First-principles data

| crystal | space group | case | functional | remark | result |
|---|---|---|---|---|---|
| TmPdIn | P-62m | - | r2SCAN | - | superconducting transition temperature for μ* = 0.10 without 4f moments 2.5 K; superconducting transition temperature for μ* = 0.16 without 4f moments 1.1 K |
| monoclinic FeBrO2 | P2/c | - | r2SCAN+U | has imaginary modes | frequency of the most unstable phonon mode -25 cm⁻¹ |
| tetragonal Ag3AsSe4 | I-42m | electrons in the conduction band | HSE06+SOC | - | highest power factor normalised by the relaxation time at 300 K 3.9 ×10¹⁰ W/(m K² s); highest power factor normalised by the relaxation time at 600 K 13 ×10¹⁰ W/(m K² s); highest power factor normalised by the relaxation time at 900 K 23 ×10¹⁰ W/(m K² s) |
| tetragonal AlGaAg2S4 | I-4 | - | r2SCAN | - | maximum longitudinal piezoelectric stress coefficient 0.31 C/m2; longitudinal piezoelectric d constant maximised over direction 6.1 pC/N; largest shear piezoelectric strain coefficient 13.7 pC/N; magnitude of the piezoelectric charge constant under hydrostatic pressure 0.0 pC/N; longitudinal piezoelectric g constant maximised over direction 80.1 mV m/N; maximum piezoelectric coupling k² for the thickness mode 1.2 % |
| gamma-InSe | R3m | holes | r2SCAN+SOC | The undoped crystal's own electrons and holes change the coefficient by 10 μV/K or more up to 10¹⁸ per cm³ at 900 K, and the second set's often at heavier doping and lower temperature too. Those values hang on the gap, and on giving electrons and holes the same relaxation time. r2SCAN usually makes a gap too narrow. HSE06 gives these bands a gap of 1.13 eV | Seebeck coefficient (1e+18 cm⁻³ doping, 300 K) 418 μV/K; Seebeck coefficient (1e+19 cm⁻³ doping, 300 K) 227 μV/K; Seebeck coefficient (1e+20 cm⁻³ doping, 300 K) 79 μV/K; Seebeck coefficient (1e+21 cm⁻³ doping, 300 K) 20 μV/K |
| 4H-SiC | P63mc | p-type carriers | r2SCAN+SOC | - | Seebeck coefficient (1e+18 cm⁻³ doping, 300 K) 607 μV/K; Seebeck coefficient (1e+19 cm⁻³ doping, 300 K) 409 μV/K; Seebeck coefficient (1e+20 cm⁻³ doping, 300 K) 218 μV/K; Seebeck coefficient (1e+21 cm⁻³ doping, 300 K) 69 μV/K |
| rhombohedral Al2Se3O12 | R-3 | - | r2SCAN | without LO-TO splitting | highest phonon wavenumber at q = 0 (without LO–TO splitting) 1035 cm⁻¹ |
| orthorhombic MoYB4 | Pbam | - | r2SCAN | - | centroid of the Y-projected phonon DOS 190 cm⁻¹; centroid of the Mo-projected phonon DOS 249 cm⁻¹; centroid of the B-projected phonon DOS 606 cm⁻¹ |